Within r²SCAN-D4//ωB97X-D3(BJ), the gas-phase ligand exchange Cu(iPr-amd) + SiH3N(CH3)2 → Cu(N(CH3)2) + SiH3N(C(CH3)(NCH(CH3)2))(CH(CH3)2) (iPr-amd: N,N'-diisopropylacetamidinate) (remark: not checked against measurements) is found to have a reaction enthalpy at 298 K of 74.6 kJ/mol.

Within r²SCAN with semicore states, an O atom (bonded to 2 In and 2 Zn at 2.02 to 2.15 Å) in amorphous InGaZnO4 of low density (5.24 g/cm³) (defect-free, quenched sample 5) (remark: such values missed their lab check; a learned potential made the glass) is found to have a quadrupole coupling C_Q of ¹⁷O of 1.46 MHz.